[DFT (r2SCAN)] Nb4AgGaC2 [P-6m2]: 4p orbital population per Ga atom (occupied states) = 2.1, occupied Ga 4p band center relative to the Fermi level = -2.99 eV, 2p orbital population per C atom (occupied states) = 3.1, occupied C 2p band center relative to the Fermi level = -4.75 eV